Simulation summary

According to PBEsol, Pb3STe2 [P-3m1] has a highest Γ-point phonon frequency of the simulation cell of 176.8 cm⁻¹.